Calculated properties

MnFeAs [P-62m] | GGA-PBE | near-Fermi-level density of states (DOS, window half-width ≈ 0.4 eV): 0.522 states/eV per atom | spin polarization ratio near the Fermi energy: -33.84 % | largest single-site spin moment (m_max): 2.978 Bohr magnetons; vs observed: MnFeAs (Cu2Sb type, P4/nmm): ordered moment = 3.6 μB (for Mn, M(II) site, mainly Mn)
Si5C3Ge2 [No. 8], phosphorus-on-silicon substitution (site 5 of 5), 1/15 substitution | r²SCAN | near-Fermi-level density of states (DOS, window half-width ≈ 0.4 eV): 0.120 states/eV per atom
TiTaAl4 [Amm2] | revTPSS | near-Fermi-level density of states (DOS, window half-width ≈ 0.4 eV): 0.432 states/eV per atom
Hf4TaC5 [No. 87], chlorine-on-carbon substitution (next to 4 Hf and 2 Ta), 20% Cl-doped | SCAN | near-Fermi-level density of states (DOS, window half-width ≈ 0.4 eV): 0.363 states/eV per atom
HfTiH4 [No. 166], vanadium-on-titanium substitution, 1/4 substitution | GGA-PBEsol | near-Fermi-level density of states (DOS, window half-width ≈ 0.4 eV): 0.437 states/eV per atom
Co2PtPdSi2 [No. 115], copper-on-cobalt substitution (site 2 of 2), 25% Cu-doped | WC | near-Fermi-level density of states (DOS, window half-width ≈ 0.4 eV): 0.369 states/eV per atom
Si3C [No. 115], neutral carbon antisite on the silicon site (next to 2 C), biaxially strained by +1.2% in the (001) plane, cell of 32 atoms | AM05 | near-Fermi-level density of states (DOS, window half-width ≈ 0.4 eV): 0.137 states/eV per atom
BaSc4Si3 [No. 123], neutral silicon vacancy defect (5-fold site), 32-atom host supercell | r²SCAN | near-Fermi-level density of states (DOS, window half-width ≈ 0.4 eV): 0.705 states/eV per atom
TiNb [No. 65], neutral titanium antisite on the niobium site, 32-atom host supercell | GGA-PBE | near-Fermi-level density of states (DOS, window half-width ≈ 0.4 eV): 1.729 states/eV per atom
IrCoSi4 [No. 166], iron-on-iridium substitution, 1/4 substitution | GGA-PBE | near-Fermi-level density of states (DOS, window half-width ≈ 0.4 eV): 0.380 states/eV per atom
Ti [P6/mmm], neutral H interstitial, 36-atom cell | r²SCAN | near-Fermi-level density of states (DOS, window half-width ≈ 0.4 eV): 0.979 states/eV per atom
Ba3P [No. 162] | optB88-vdW | near-Fermi-level density of states (DOS, window half-width ≈ 0.4 eV): 1.280 states/eV per atom